Calculated properties

Al1 H6 Li1 Rb2 [#164], neutral F interstitial, 60-atom simulation cell, with respect to the elemental phases by DFT-LDA (remark: doubtful: it includes the strain energy of another functional's geometry) → defect formation energy -3.50 eV
Ag2 Be1 I4 [#121] by DFT (PBEsol) (remark: without LO-TO splitting) → top optical phonon 435 cm⁻¹
half-Heusler NiMnSb(110), film 4.1 angstroms in thickness by DFT (PBEsol) → surface energy 1.41 J/m²
Co2Pt3 [I4/mmm], (110) surface, 7.6 Å film by DFT (r2SCAN) → net moment 1.04 μB per atom
Cu1 Pd2 Pt1 [#63] by r²SCAN-L → density of states within about 0.2 eV of the Fermi level 1.522 states/eV per atom
O6 Sc1 Y3 [#148], Sb atom occupying a Sc lattice site (site 1 of 2), 1 out of 4 by DD-PBE0 → calculated widest gap near the Fermi level 4.417 eV, calculated gap between filled and empty levels 4.417 eV
V9Te8 [P1], Bi substituting for V (site 1 of 9), 1 in 18 by DFT (PBEsol) → density of states within about 0.4 eV of the Fermi level 0.737 states/eV per atom, spin polarisation near the Fermi level 1.20 %, net spin moment of the cell 0.903 μB, largest spin moment on one atom 1.072 μB
Au1 La8 Zn2 [#2], neutral Au-on-Zn antisite, calculated in a cell of 33 atoms by HSEsol → density of states within about 0.4 eV of the Fermi level 0.866 states/eV per atom
As3 Bi2 La6 Sb1 [#5] by DFT (PBEsol) → density of states within about 0.4 eV of the Fermi level 0.234 states/eV per atom, energy of mixing from La6SbBi5 and La6SbAs5 in the C2/m structure 23.11 meV/atom
Ag1 Ga2 Sc2(100) [#127], film 10.1 angstroms in thickness by hybrid DFT (HSE06) → density of states within about 0.2 eV of the Fermi level 0.611 states/eV per atom
Ni2 Pt1 S3 Te3 [#146] by PBEsol+DMFT → largest lasting moment of a d shell in the paramagnet 0.093 μB, largest instantaneous moment of a d shell 1.055 μB, mass enhancement of the quasiparticles 1.128
tetragonal ADA (H<sub>6</sub>AsNO<sub>4</sub>), W atom occupying an As lattice site, 1 out of 4 by AM05 (remark: doubtful: a missing or small moment may come from starting with too little spin, or none) → net spin moment of the cell 0.000 μB